Calculated properties

Calculations on K2SiP2 [Ibam, #72] with r2SCAN meta-GGA yield an average volume per atom of 27.1 A^3/atom.
With HSE06 hybrid DFT, we obtain for a neutral In-on-Ru antisite in RuIn2 [P4/mmm] (24-atom cell, In-rich) (remark: doubtful: it includes the strain energy of another functional's geometry) a ΔEf of 1.38 eV.
With rSCAN, we obtain for an ultrathin sheet of C2N2H5Cl [Cmc21, #36] (2-layer) a calculated smallest valence-to-conduction band gap at the same k-point of 4.698 eV.
Calculations on Mo2GaB [P63/mmc, #194] with PET-MAD-S 1.6 (machine-learned potential) yield a bulk modulus of 177 GPa.
Calculations on Pb4SnSe4Te [R-3m, #166] with r2SCAN meta-GGA yield an average volume per atom of 30.1 A^3/atom.
With HISS, we obtain for WRhNi2 [P4/mmm, #123] a calculated energy band gap of 0.00 eV.
Calculations on S_O in La2ZnO2 [I4/mmm, #139] (1/10 substitution) with SG4 yield a DOS near EF (about ±0.4 eV) of 0.523 states/eV per atom.
Calculations on NbCoC2 [P4/mmm, #123] with HSE06 hybrid DFT yield a transverse acoustic velocity vT in polycrystalline form of 4.850 km/s and a Debye temperature from elastic constants of 748.4 K.
Calculations on VMoS2Se2 [Cm] with r²SCAN+D3(BJ) yield a total magnetic moment per atom of 0.15 Bohr magnetons per atom.
With HSE06 hybrid DFT, we obtain for Sn substituting for As (site 1 of 2) in SrLaAs2O8 [I-4] (1 in 4) (remark: doubtful: it includes the strain energy of another functional's geometry) a substitutional energy of 3.38 eV.
Calculations on neutral V_Ag (4-fold site) in Sr2MgAg3Bi4 [P-4m2, #115] (supercell of 30 atoms) with GGA-PBEsol yield a DOS near EF (about ±0.4 eV) of 0.186 states/eV per atom.
Calculations on Hf2Ta2NbC5 [I4/mmm, #139] with r²SCAN+D3(BJ)-ATM yield an enthalpy of formation of -0.91 eV atom⁻¹.
Calculations on a neutral Ti vacancy (site 2 of 2) in Ta5Ti3C8 [C222] (32-atom cell) with HSE06 hybrid DFT yield a DOS near EF (about ±0.4 eV) of 0.192 states/eV per atom.
Calculations on the Ru4AuAl5(110) surface [P4/mmm, #123] (4.3 Å thick) with r2SCAN meta-GGA yield a surface energy of 2.18 J/m^2.
With r2SCAN meta-GGA, we obtain for the (110) surface of SrLaAgIn [F-43m] (8.2 Å film) a calculated energy band gap of 0.00 eV.
Calculations on Ga4Se3Te3 [Cm] with PET-OMAD-S (machine-learned potential) yield an enthalpy of formation of -0.40 eV atom⁻¹.
Calculations on a neutral O vacancy (site 1 of 3) in Pb3Mn3P2TeO14 [P321] (46-atom cell) with GGA-PBEsol (remark: not the ground state) yield a cell spin magnetic moment of 30 Bohr magnetons and a largest on-site spin moment of 4.056 Bohr magnetons.
With GGA-PBEsol, we obtain for Mg_Zn in ScPt6Zn [P4/mmm, #123] (1/4 substitution) a substitutional energy of -0.92 eV.
Calculations on B_Si in Sr3Fe3Si2NbO14 [P321, #150] (1/6 substitution) with r2SCAN meta-GGA (remark: not the ground state) yield a cell spin magnetic moment of 44 Bohr magnetons and a largest on-site spin moment of 3.865 Bohr magnetons.
With rMGGAC, we obtain for Sn_Cr in AlB2-type chromium diboride (Sn doping level: 25%) a DOS near EF (about ±0.4 eV) of 0.317 states/eV per atom, a spin polarization around the Fermi energy of 46.11 %, a cell spin magnetic moment of 7.59 Bohr magnetons and a largest on-site spin moment of 2.681 Bohr magnetons.
Calculations on Pd_Pt (site 1 of 2) in Pt3Al [I4/mcm, #140] (1/24 substitution) with GGA-PBEsol yield a substitutional energy of 0.08 eV.
With GGA-PBEsol, we obtain for neutral Fe_Cr in V4CrFe3 [P4/mmm, #123] (supercell of 32 atoms) a mean outward NN displacement Δr around the defect of 0.009 angstrom and a greatest distance moved by any host atom of 0.040 angstrom.
Calculations on the CaZnIn4(110) surface [Cmcm, #63] (13.0 Å thick) with SOGGA (remark: doubtful: it includes the strain energy of another functional's geometry) yield a surface energy of 0.71 J/m^2.
Calculations on the Ni5Ge(100) surface [C2/m, #12] (11.0 Å thick) with HSE06 hybrid DFT yield a calculated energy band gap of 0.00 eV.
Calculations on neutral S_i in Y8GeSe3S3 [R-3m, #166] (30-atom host supercell, chemical potentials taken from the elemental phases) with r2SCAN meta-GGA yield a ΔEf of -4.67 eV.
Calculations on Zr2CdAu [P21/m, #11] with GGA-PBEsol yield a DOS near EF (about ±0.4 eV) of 0.655 states/eV per atom.
Calculations on Y_Ti in TiN (titanium(III) nitride) (1/16 substitution) with vdW-DF-cx (remark: doubtful: it includes the strain energy of another functional's geometry) yield a substitutional energy of 1.49 eV.
With HSEsol+SOC, we obtain for the (001) surface of Mg8Bi [I4/mmm] (8.9 Å film) (remark: doubtful) a DOS near EF (about ±0.2 eV) of 0.435 states/eV per atom.
Calculations on the (110) surface of Mg2NF [I41/amd] (4.4 Å film) with HSE06 hybrid DFT yield a calculated smallest valence-to-conduction band gap at the same k-point of 1.093 eV.
Calculations on Ru_Fe in Fe2CoNi4 [I4/mmm, #139] (Ru doping level: 10%) with GGA-PBEsol yield a DOS near EF (about ±0.4 eV) of 1.363 states/eV per atom, a spin polarization around the Fermi energy of -29.57 %, a cell spin magnetic moment of 39.56 Bohr magnetons and a largest on-site spin moment of 2.412 Bohr magnetons.
Calculations on Fe_Mn in orthorhombic MnAl6 (1/4 substitution) with BEEF-vdW yield a DOS near EF (about ±0.4 eV) of 0.324 states/eV per atom.
With DFT-LDA, we obtain for Al substituting for Hg (site 2 of 3) in CdHg3ZnTe5 [C2] (1 in 9) a calculated occupied-unoccupied gap of 0.000 eV.